Formula, Case, Functional, Remark, Result
(-111) face of bare monoclinic HfO2, "ordered monolayer of the phosphonic acid C11H23O3P (R-PO(OH)2 → RPO3H* + H*, R = undec-10-enyl, H* on a surface anion), Γ = 2.29 molecules nm⁻², 1/cell", optB88-vdW on rev-vdW-DF2 geometries, "not checked against measurements; protons moved, so the layer isn't quite the equation's product", "reaction energy per molecule (from the uncoated surface and the gas, negative if favourable) -4.73 eV"
W(110) (clean surface), "ordered monolayer of the phosphonic acid C10H6F17O3P (R-PO(OH)2 → RPO3* + H2, R = 1H,1H,2H,2H-perfluorodecyl), Γ = 2.36 molecules nm⁻², 1/cell", optB88-vdW on rev-vdW-DF2 geometries, not checked against measurements, "reaction energy per molecule (from the uncoated surface and the gas, negative if favourable) -4.43 eV"
pristine (101) face of TiO2 in the anatase structure, "ordered monolayer of the carboxylic acid C9H18O2 (R-COOH → RCOO* + H*, R = octyl, H* on a surface anion), Γ = 5.17 molecules nm⁻², 2/cell", BEEF-vdW on rev-vdW-DF2 geometries, not checked against measurements, "reaction energy per molecule (from the uncoated surface and the gas, negative if favourable) -1.38 eV"
Ta(110) (clean surface), "ordered monolayer of the thiol C6H6S (R-SH → RS* + ½ H2, R = phenyl), Γ = 4.35 molecules nm⁻², 2/cell", BEEF-vdW on rev-vdW-DF2 geometries, not checked against measurements, "reaction energy per molecule (from the uncoated surface and the gas, negative if favourable) -2.71 eV; work function of the uncoated surface 5.01 eV"
Cu(100) (clean surface), "ordered monolayer of the thiol C2H6S (R-SH → RS* + ½ H2, R = ethyl), Γ = 3.94 molecules nm⁻², 1/cell", BEEF-vdW on rev-vdW-DF2 geometries, not checked against measurements; without the metal adatoms that real thiolates bind, "reaction energy per molecule (from the uncoated surface and the gas, negative if favourable) -1.12 eV"
bare Cu2O(111), "ordered monolayer of the sulfonic acid C6H6O3S (R-SO3H → RSO3* + H*, R = phenyl, H* on a surface anion), 3.23 molecules per nm², 1 per cell", optB88-vdW on rev-vdW-DF2 geometries, not checked against measurements; a non-stoichiometric surface may be more stable; includes a rearrangement of the surface, "reaction energy per molecule (from the uncoated surface and the gas, negative if favourable) -2.57 eV"
(-111) face of bare monoclinic ZrO2, "ordered monolayer of the sulfonic acid C12H26O3S (R-SO3H → RSO3* + H*, R = dodecyl, H* on a surface anion), Γ = 4.51 molecules nm⁻², 2/cell", rev-vdW-DF2, not checked against measurements, "reaction energy per molecule (from the uncoated surface and the gas, negative if favourable) -3.10 eV; reaction energy per area (from the uncoated surface and the gas, negative if favourable) -14.0 eV/nm²"
(0001)-oriented α-Al2O3 with a hydroxylated surface (15.3 bridging OH sites/nm²), "ordered monolayer of the aminosilane C8H21NSi (O-H* + R-SiMe2(NMe2) → O-SiMe2R* + HNMe2, R = butyl), Γ = 3.41 molecules nm⁻², 2/cell", optB88-vdW on rev-vdW-DF2 geometries, not checked against measurements, "reaction energy per molecule (from the uncoated surface and the gas, negative if favourable) 0.04 eV"
Ru(0001) (clean surface), "ordered monolayer of the alcohol C18H38O (R-OH → RO* + ½ H2, R = octadecyl), Γ = 5.29 molecules nm⁻², 1/cell", r²SCAN+rVV10 on rev-vdW-DF2 geometries, not checked against measurements, "reaction energy per molecule (from the uncoated surface and the gas, negative if favourable) -2.17 eV; work function of the uncoated surface 5.16 eV"
Mo(110) (clean surface), "ordered monolayer of the alkyne C8H6 (R-C≡CH → RCC* + ½ H2, R = phenyl), Γ = 4.77 molecules nm⁻², 2/cell", optB88-vdW on rev-vdW-DF2 geometries, not checked against measurements, "reaction energy per molecule (from the uncoated surface and the gas, negative if favourable) -3.60 eV"
bare (100) surface of TiN, "ordered monolayer of the thiol C8H18S (R-SH → RS* + ½ H2, R = octyl), Γ = 3.2 molecules nm⁻², 2/cell", rev-vdW-DF2, not checked against measurements, "reaction energy per molecule (from the uncoated surface and the gas, negative if favourable) -1.69 eV; reaction energy per area (from the uncoated surface and the gas, negative if favourable) -5.4 eV/nm²; work function of the uncoated surface 3.19 eV"
bare Au(111), "ordered monolayer of the phosphonic acid C10H6F17O3P (R-PO(OH)2 → RPO3H* + ½ H2, R = 1H,1H,2H,2H-perfluorodecyl), 2.75 molecules per nm², 1 per cell", optB88-vdW on rev-vdW-DF2 geometries, not checked against measurements; without the herringbone reconstruction, "reaction energy per molecule (from the uncoated surface and the gas, negative if favourable) -1.59 eV"
(001) face of bare monoclinic WO3, "ordered monolayer of the alcohol C18H38O (R-OH → RO* + H*, R = octadecyl, H* on a surface anion), Γ = 1.84 molecules nm⁻², 1/cell", optB88-vdW on rev-vdW-DF2 geometries, "not checked against measurements; protons moved, so the layer isn't quite the equation's product", "reaction energy per molecule (from the uncoated surface and the gas, negative if favourable) -3.18 eV"
Ag(111) (clean surface), "ordered monolayer of the thiol C6H6S (R-SH → RS* + ½ H2, R = phenyl), Γ = 3.97 molecules nm⁻², 2/cell", BEEF-vdW on rev-vdW-DF2 geometries, not checked against measurements; without the metal adatoms that real thiolates bind, "reaction energy per molecule (from the uncoated surface and the gas, negative if favourable) -0.52 eV"
"silanol-terminated alpha-quartz SiO2(0001) (9.7 OH nm⁻², all geminal)", "ordered monolayer of the aminosilane C10H17NSi (O-H* + R-SiMe2(NMe2) → O-SiMe2R* + HNMe2, R = phenyl), Γ = 3.25 molecules nm⁻², 2/cell", r²SCAN+rVV10 on rev-vdW-DF2 geometries, not checked against measurements; includes a rearrangement of the surface, "reaction energy per molecule (from the uncoated surface and the gas, negative if favourable) -0.32 eV"
bare wurtzite ZnO(10-10), "ordered monolayer of the thiol C4H10S (R-SH → RS* + H*, R = butyl, H* on a surface anion), Γ = 2.98 molecules nm⁻², 1/cell", BEEF-vdW on rev-vdW-DF2 geometries, not checked against measurements, "reaction energy per molecule (from the uncoated surface and the gas, negative if favourable) -1.79 eV"
Co(0001) (clean surface), "ordered monolayer of the phosphonic acid C4H11O3P (R-PO(OH)2 → RPO3H* + ½ H2, R = butyl), Γ = 3.81 molecules nm⁻², 1/cell", rev-vdW-DF2, not checked against measurements, "reaction energy per molecule (from the uncoated surface and the gas, negative if favourable) -1.90 eV; reaction energy per area (from the uncoated surface and the gas, negative if favourable) -7.2 eV/nm²; work function of the uncoated surface 5.22 eV"